r2SCAN meta-GGA predicts that ScCrB4 (Pbam) has an elastic constant C11 of 532 GPa, an elastic constant C12 of 110 GPa, an elastic constant C13 of 64.0 GPa, an elastic constant C22 of 525 GPa, an elastic constant C23 of 70.9 GPa and an elastic constant C33 of 429 GPa.
r2SCAN meta-GGA gives NaGeNbO5 (No. 14) an elastic constant C44 of 41.8 GPa, an elastic constant C55 of 59.0 GPa, an elastic constant C66 of 47.2 GPa, an elastic constant C15 of 15.2 GPa, an elastic constant C25 of 8.6 GPa and an elastic constant C35 of 6.1 GPa.
r²SCAN+rVV10 gives CdSn2As2 (No. 166) an elastic constant C11 of 108 GPa, an elastic constant C12 of 42.4 GPa, an elastic constant C13 of 37.0 GPa, an elastic constant C33 of 84.4 GPa, an elastic constant C44 of 21.1 GPa and an elastic constant C14 of -3.6 GPa.
r2SCAN meta-GGA gives Ti3S (No. 86) an elastic constant C11 of 258 GPa, an elastic constant C12 of 98.0 GPa, an elastic constant C13 of 98.7 GPa, an elastic constant C33 of 240 GPa, an elastic constant C44 of 77.6 GPa and an elastic constant C66 of 84.8 GPa.
r2SCAN meta-GGA gives δ-Cu7In3 an elastic constant C11 of 189 GPa, an elastic constant C12 of 84.3 GPa, an elastic constant C13 of 81.9 GPa, an elastic constant C22 of 192 GPa, an elastic constant C23 of 78.3 GPa and an elastic constant C33 of 194 GPa.
r2SCAN meta-GGA gives VMo2S4 (No. 15) an elastic constant C44 of 73.1 GPa, an elastic constant C55 of 77.5 GPa, an elastic constant C66 of 71.9 GPa, an elastic constant C15 of 3.8 GPa, an elastic constant C25 of 12.4 GPa and an elastic constant C35 of 3.7 GPa.
r2SCAN meta-GGA gives CuUO4 (P21/c) an elastic constant C11 of 192 GPa, an elastic constant C12 of 101 GPa, an elastic constant C13 of 84.2 GPa, an elastic constant C22 of 157 GPa, an elastic constant C23 of 94.8 GPa and an elastic constant C33 of 169 GPa.
r2SCAN meta-GGA gives Ca5Al2Sb (I4/mcm) an elastic constant C11 of 61.9 GPa, an elastic constant C12 of 18.2 GPa, an elastic constant C13 of 25.5 GPa, an elastic constant C33 of 37.8 GPa, an elastic constant C44 of 25.8 GPa and an elastic constant C66 of 27.5 GPa.
r²SCAN+rVV10 predicts that C20H10O18Sm2 (P-1) has an elastic constant C11 of 84.6 GPa, an elastic constant C12 of 48.4 GPa, an elastic constant C13 of 40.8 GPa, an elastic constant C22 of 136 GPa, an elastic constant C23 of 37.3 GPa and an elastic constant C33 of 47.7 GPa.
r2SCAN meta-GGA predicts that Sc4ZnS2 (No. 63) has an elastic constant C44 of 24.7 GPa, an elastic constant C55 of 53.1 GPa and an elastic constant C66 of 81.9 GPa.
r2SCAN meta-GGA gives BaMo3O10 (No. 14) an elastic constant C44 of 41.8 GPa, an elastic constant C55 of 25.3 GPa, an elastic constant C66 of 31.4 GPa, an elastic constant C15 of -0.8 GPa, an elastic constant C25 of -16.3 GPa and an elastic constant C35 of -18.6 GPa.
r2SCAN meta-GGA gives Sr6CaZr(BO3)6 (No. 148) an elastic constant C11 of 111 GPa, an elastic constant C12 of 33.4 GPa, an elastic constant C13 of 41.4 GPa, an elastic constant C33 of 150 GPa, an elastic constant C44 of 45.8 GPa and an elastic constant C14 of -3.1 GPa.